Simulation summary

## Ru₄Cu₃O₁₂ in Im3̄, substitutional P impurity at the O site, substitution level 1/24
r²SCAN results
change in volume per atom: 2.654 %

## Ba₂LaRuO₆ in R3̄, substitutional Ta impurity at the Ba site, substitution level 1/6
r²SCAN results
change in volume per atom: -2.225 %

## V₅S₈ (pentavanadium octasulfide) in C2/m, substitutional Ta impurity at the vanadium site (site 2 of 3), substitution level 1/10
r²SCAN results
remark: doubtful: the cells may be in different spin or electronic states, so their differences needn't come from the stated change
change in volume per atom: 5.393 %

## MgAgSb in I-4c2, Cd substituting for Ag (9-fold site), 1 in 8
r²SCAN results
change in volume per atom: 1.974 %

## CuAlSSe in I212121, Cl substituting for S, 1 in 8
r²SCAN results
change in volume per atom: 1.992 %

## B2 CoGa in Pm3̄m, substitutional Ta impurity at the Co site, substitution level 1/16
r²SCAN results
remark: doubtful: the cells may be in different spin or electronic states, so their differences needn't come from the stated change
change in volume per atom: 4.632 %

## YbAs in Fm-3m, La substituting for Yb, 1 in 16
r²SCAN results
change in volume per atom: 1.740 %

## WMo₃ in Fm3̄m, substitutional Re impurity at the Mo site (next to 8 Mo), substitution level 1/24
r²SCAN results
remark: doubtful: the k-mesh, or the interpolation on it, may be too coarse
change in volume per atom: 0.036 %

## MnAl (manganese aluminum) in Pm3̄m, substitutional Pt impurity at the Mn site, with 12.5% platinum
r²SCAN results
remark: doubtful: the k-mesh, or the interpolation on it, may be too coarse
change in volume per atom: 1.483 %

## α-TeO2 in P41212, Y substituting for Te, 1 in 8
r²SCAN results
remark: doubtful
change in volume per atom: -0.087 %

## cubic perovskite STO, substitutional Au impurity at the Ti site, with 25% gold
r²SCAN results
remark: doubtful
change in volume per atom: 2.885 %

## Cu6GaO8 in I4/mmm, Co substituting for Cu, 1 in 12
r²SCAN results
remark: doubtful: the cells may be in different spin or electronic states, so their differences needn't come from the stated change
change in volume per atom: 0.136 %